Calculated properties

At the GGA-PBEsol level, triclinic Al1 La4 O12 Y3 [P-1] shows an energy of mixing from LaYO3 and LaAlO3 in the Pnma structure of 57.31 meV/atom.